Task: estimate the DFT (PBEsol) result for Pd<sub>2</sub>Si in P-62m (Fe<sub>2</sub>P-type crystal, [-12-10] shear loading on (0001), cell otherwise free to relax) (remark: the same calculation in r2SCAN missed its lab check).
Answer: theoretical shear strength at the first true-stress peak 11.4 GPa

Task: estimate the r2SCAN+rVV10 result for ferroelectric orthorhombic (Pca2_1) Hf<sub>0.5</sub>Zr<sub>0.5</sub>O<sub>2</sub>(111) sandwiched between short-circuited Rh(111) electrodes (6 cation planes thick, ordered alloy, fcc Rh strained to fit the film, abrupt single-domain model, polarization counted from cubic fluorite, with 1/2 O removed for each outermost cation at its top interface, polarized toward the top interface) (remark: not checked against measurements).
Answer: polarisation perpendicular to the film for its central atomic structure at E = 0, relative to Fm-3m fluorite 30.7 μC cm⁻², displacement field D in the middle of the film 30.3 μC cm⁻², out-of-plane strain at the film center relative to bulk with the same in-plane lattice parameters 0.1 % and mean out-of-plane polar shift between the cation and anion sublattices in the bulk 0.17 angstrom

Q: What does DFT (r2SCAN) give for a beryllium dopant on an indium site complexed with a nitrogen dopant on a phosphorus site in zincblende InP in F-43m (charge +2, Cs symmetry, local vibrational mode: the 5th highest of 9 found about its light atoms)?
A: The higher of the kinetic energy distribution (KED) fractions for the 2 phosphorus atoms 2.16 Å from the defect's beryllium is 0.24, the fraction of the mode's kinetic energy on a P atom 2.16 Å from the defect's Be atom (smaller fraction of 2 such atoms) is 0.23, the fraction of the mode's kinetic energy localized on the defect's N atom is 0.16, the kinetic energy distribution (KED) fraction for one phosphorus atom 1.62 Å from the defect's nitrogen is 0.15, the fraction of the mode's kinetic energy on a nearby P atom is 0.04 and the fraction of the mode's kinetic energy localized on the defect's Be atom is 0.04.

Task: estimate the r2SCAN on HSE06 geometries result for an iron dopant on a gallium site complexed with a magnesium dopant on a gallium site in wurtzite GaN (charge -1, spin 5/2, about Cs symmetry, nucleus: Fe with 4 N at 1.92 to 1.98 Å, part of the defect and with the most spin).
Answer: spin density integrated over the atom's Voronoi cell 3.978 electrons

Task: estimate the DFT (r2SCAN) result for a freestanding nanowire (growth direction [001], diameter 1.07 nm) of IrSi in Pnma (40-atom Ir<sub>20</sub>Si<sub>20</sub> repeat unit, axial transport at 300 K) (remark: not checked against measurements).
Answer: conductance in the ballistic limit (Fermi energy shifted by -0.2 eV) 4.28 G₀, conductance in the ballistic limit (Fermi energy shifted by -0.1 eV) 3.24 G₀, conductance in the ballistic limit (Fermi energy shifted by +0.1 eV) 4.30 G₀ and conductance in the ballistic limit (Fermi energy shifted by +0.2 eV) 4.23 G₀

Task: estimate the LAK on r2SCAN geometries result for an O atom (bonded to 2 In and 2 Zn; 3.74 Å from the defect) at interstitial H (charge +1; as a hydroxyl; nearest metals Zn at 2.2 Å, Zn at 2.3 Å, Zn at 2.4 Å, Zn at 2.5 Å and Zn at 2.6 Å) in amorphous In-Zn oxide (In:Zn = 1:5) (remark: such values missed their lab check; a learned potential made the glass).
Answer: oxygen-17 quadrupolar coupling C_Q 1.89 MHz

Q: What does r2SCAN+rVV10 give for a surface Hf atom (bonded to 3 O and 3 F, and to O of the adsorbate; 2.7 Å below the adsorbate-free surface's top heavy atom) beside intact adsorbed CO2 on F/a-HfO<sub>2</sub> at 6.7 F atoms nm⁻² (adsorption density 0.84 nm⁻²) (remark: one small patch, and a learned potential made the glass; the surface is metastable, as it has a lower form; a bond of the surface opens)?
A: The d<sub>min</sub>(Hf–O) is 1.94 angstrom, the maximum bond distance r<sub>max</sub>(Hf–O) is 2.03 angstrom, the d<sub>min</sub>(Hf–F) is 2.19 angstrom, the maximum bond distance r<sub>max</sub>(Hf–F) is 2.24 angstrom and the r(Hf_surf–O_ads) is 2.37 angstrom.

Task: estimate the hybrid DFT (HSE06) result for La on Hf's site next to P on Si's site in HfSiO4 in I41/amd (charge -1, spin 1/2, about C1 symmetry, nucleus: Si with 4 O at 1.62 to 1.63 Å, 3.29 Å from the atom with the most spin) (remark: this charge is never the stable one; the isotropic part lacks core polarization).
Answer: isotropic hyperfine constant a(²⁹Si) 2.32 MHz and axial spin-dipolar term b of the ²⁹Si A-tensor (A∥ = a<sub>iso</sub> + 2b) -0.67 MHz

Task: estimate the RPBE on r2SCAN geometries result for the recoil ejection of SiBr from the surface of Si(100)-(2×1), with one H on each dimer atom, then modified (H replaced by Br: 6.8 per nm²) (kick along the outward normal to the group SiBr as a whole, which has 3 Si-Si bonds to the surface and whose Si lies 2.10 Å below the highest atom, 1.18 nm² cell at 0 K) (remark: the same calculation in r2SCAN missed its lab check on differences between elements' cohesive energies).
Answer: E<sub>removal</sub> (neutral SiBr to infinite separation, unrelaxed) 5.21 eV

Q: What does r2SCAN+rVV10 with HSE06 band edges give for K on Al's site in In3AlAs4 in P-43m (an ordered alloy) (remark: a charge may not be stable)?
A: The maximum stable charge state is 1 e.

Task: estimate the DFT (r2SCAN) result for a Ga atom (bonded to 5 O at 1.90 to 1.93 Å) in a-Ga<sub>2</sub>O<sub>3</sub> (non-defective cell, melt-quench realization 7) (remark: such values missed their lab check; a learned potential made the glass).
Answer: C_Q (e²qQ/h) of ⁷¹Ga -15.6 MHz and asymmetry parameter η of the electric field gradient tensor 0.34

Task: estimate the DD-r2SCAN result for Ag on Zr's site in monoclinic ZrO2 in P21/c (net spin 0 μB at charge +1 and 1 μB at charge 0) (remark: the same atoms are lower as another defect; the spin is unsure; one charge is never the lowest (negative U); from an extrapolated curve; such values missed their lab check).
Answer: relaxation energy in charge state +1, from the equilibrium geometry of charge state 0 4.54 eV

Q: What does hybrid DFT (HSE06) give for a magnesium dopant on a boron site complexed with a vacant nitrogen site in h-BN in P6<sub>3</sub>/mmc (at the measured lattice, charge -1, spin 1/2, about Cs symmetry, nucleus: Mg with 3 N at 1.91 to 2.34 Å, part of the defect, 2.36 Å from the atom with the most spin) (remark: the isotropic part lacks core polarization)?
A: The ²⁵Mg Fermi contact term a<sub>iso</sub> is -30.0 MHz and the anisotropic ²⁵Mg hyperfine coupling constant b (A∥ = a + 2b) is -1.73 MHz.

Task: estimate the scalar-relativistic r2SCAN result for a pair of neutral Lu and Hg atoms in vacuum (lowest electronic state found, unrestricted calculation).
Answer: excess of α over β electrons at an interatomic distance of 1.6 Å 3, excess of α over β electrons at an interatomic distance of 2 Å 1, excess of α over β electrons at an interatomic distance of 2.2 Å 1, excess of α over β electrons at an interatomic distance of 2.4 Å 1, excess of α over β electrons at an interatomic distance of 2.6 Å 1 and excess of α over β electrons at an interatomic distance of 2.8 Å 1

Q: What does PBEsol on rescaled r2SCAN geometries give for a free-standing 0.46 nm thick (100) film of Nb3Al in Pm-3n (3 atomic layers, both faces Al/Nb-terminated) (remark: functionals differ widely on its moments)?
A: The maximum atomic magnetic moment is 0.14 Bohr magnetons, the min. on-site moment μ<sub>min</sub> (negative if antiparallel to μ<sub>max</sub>) is -0.04 Bohr magnetons and the Σμ_i over all atoms in the 7-atom cell is 0.52 Bohr magnetons.

Q: What does DFT (r2SCAN) give for silver at the [1-10] tilt Σ3 (111) symmetric coincidence-site-lattice grain boundary in BCC W (solute at its minimum-energy site, area per solute 0.70 nm²)?
A: The shortest Ag-W distance from the solute is 2.90 angstrom, the atoms-in-molecules (AIM) charge of the Ag solute atom is -0.43 e and the atomic volume of the Ag solute (Voronoi) is 19.4 Å^3.

Task: estimate the DFT (r2SCAN) result for a vacant oxygen site near the boundary between amorphous SiO<sub>2</sub> and the (-201) face of β-phase Ga<sub>2</sub>O<sub>3</sub> (3.7 Å into β-Ga<sub>2</sub>O<sub>3</sub> from interface 1, site bonded to 3 Ga) (remark: one site in one model; a nearby site is lower; a lower state of another sort isn't counted; not converged with the cell's size; the same calculation in HSE06 missed its lab check).
Answer: effective Hubbard correlation energy U of the defect at charge +1 -0.58 eV

Task: estimate the DFT (r2SCAN) result for a carbon dopant on an arsenic site complexed with a carbon dopant on an arsenic site in CuAu-I ordered In<sub>0.5</sub>Ga<sub>0.5</sub>As in P-4m2 (In and Ga in alternate (001) planes (the real alloy is mostly random), charge +2, C1 symmetry, local vibrational mode: the 4th highest of 4 found about its light atoms) (remark: may lie within the host's longitudinal optical band).
Answer: inclination to the c axis of the motion of the other atom of the defect's carbon pair 49 degrees

Q: What does hybrid DFT (HSE06) give for an iron dopant on a dysprosium site in Dy<sub>2</sub>O<sub>3</sub> in Ia-3 (at the 8a Wyckoff position with 6 O nearest neighbours, average distance 2.28 Å)?
A: The shortest Fe–O bond length, q = 0 is 2.11 angstrom, the Δr(Fe) from the lattice site, q = 0 is 0.00 angstrom, the shortest Fe–O bond length, q = -1 is 2.23 angstrom and the Δr(Fe) from the lattice site, q = -1 is 0.02 angstrom.

Q: What does HSE06 ΔSCF give for a Si atom (bonded to 1 H at 1.76 Å and 3 C at 1.83 to 1.87 Å; bonded to the added H; 6.1 Å into the 4H-SiC from the interface at the Si face (0001) of 4H-SiC) at interstitial H (charge +1; 4.6 Å into the 4H-SiC from the interface at the Si face (0001) of 4H-SiC) in a stack of 4H-SiC(0001)/Al<sub>2</sub>O<sub>3</sub> interface structure (remark: atoms' shifts narrowly missed their lab check; one small model of the interface; the frozen core made Si's shifts 12% too large in test molecules)?
A: The Si 2p core-level shift relative to the mean binding energy inside defect-free 4H-SiC is 1.16 eV.

Task: estimate the r2SCAN+rVV10 result for the reaction Al-O-H* + SiCl4 → Al-O-SiCl3* + HCl (next cycle's ligand exchange; following O-H* + AlMe3 → O-AlMe2* + CH4 and then O-AlMe2* + H2O → O-AlMe(OH)* + CH4 and then O-AlMe(OH)* + H2O → O-Al(OH)2* + CH4; the grafted Al is bonded to one O and one OH of the surface) on (101) face of α-cristobalite (SiO<sub>2</sub>) bearing 4.9 single silanols (≡Si–OH) per square nanometre (1.63 nm² surface cell) (remark: this method missed its lab check on barriers; a barrierless path may exist; the starting surface has a lower form).
Answer: barrier height ΔE‡ referenced to the adsorbed reactant state 0.31 eV, ΔE<sub>TS</sub> (vs. separated reactants) -0.19 eV, reverse activation barrier E<sub>a</sub>,r with respect to the adsorbed products 0.90 eV and overall E<sub>a</sub> (max. rise from any state to a later state, incl. desorption) 0.31 eV

Task: estimate the RPBE on r2SCAN geometries result for vacancy-mediated migration of rhenium in RuSi in Pm-3m (Ru-site substitutional–vacancy pair, vacancy also on the Ru site) (remark: not checked against measurements).
Answer: solute–vacancy binding energy (positive = attractive) -0.12 eV

Task: estimate the ωB97X-D3(BJ) result for the gas-phase ligand-exchange reaction SiH(OCH<sub>3</sub>)<sub>3</sub> + BH<sub>3</sub> → SiH<sub>2</sub>(OCH<sub>3</sub>)<sub>2</sub> + BH<sub>2</sub>OCH<sub>3</sub>.
Answer: molar activation entropy from infinitely separated reactants along the singlet reaction path at 1 bar and 298 K -180.5 J/(mol K) and ΔZPVE from the separated reactants to the singlet TS 18.4 kJ mol⁻¹

Task: estimate the HSE06 on r2SCAN geometries result for an In atom (neighbours O at 2.10, 2.17, 2.17 and 2.39 Å; H at 1.79 Å; nearest metal Zn at 3.02 Å; 1.79 Å from the defect) at an O vacancy with one H 2.7 Å away (charge -1; as H on metal; the missing O was bonded to 2 In and 2 Zn; the metals nearest to the vacant site are In at 1.7 Å, Zn at 1.9 Å, In at 2.0 Å, Zn at 2.7 Å and Ga at 3.6 Å) in a-In–Ga–Zn–O with cation ratio In:Ga:Zn = 5:1:6 (remark: such values missed their lab check, which had only other elements; a learned potential made the glass; it may ionize in a larger cell; metals trap two of the electrons, and in HSE06 such forms are almost never as stable as charge +1).
Answer: QCC C_Q for In-115 -346 MHz and asymmetry parameter η of the electric field gradient tensor 0.18